crystal & symmetry & case & method & result \\
\hline
cubic BaBi2O4 & Fd-3m & at the lattice parameters of BaLu2O4 & GGA-PBEsol & hole effective mass (harmonic mean over directions) 1.597 m_e \\
coesite (SiO2) & C2/c & +0.8% biaxial strain in the (010) plane & r²SCAN & hole effective mass (harmonic mean over directions) 3.699 m_e; elastic strain energy 0.889 meV/atom; average in-plane stress (σxx + σyy)/2 (tensile > 0) 1.994 GPa \\